Computed values

revPBE+D3 predicts that Ir3Ge7-type Mo3Sb7 has a spin moment of Mo of 0.00 μB. revPBE gives delta-MoN (P63mc) a spin moment of Mo of 0.00 μB. HSE06 gives red bronze KMo3O9 (C2/m) a spin moment of Mo of 0.00 μB. vdW-DF-cx predicts that Mo2S3 (P21/m) has a spin moment of Mo of 0.00 μB.